First-principles data

Q: What does DFT-PBEsol give for hexagonal VNiAs in P-62m, #189?
A: The resistivity ρ at 300 K is 73.7 micro-ohm cm.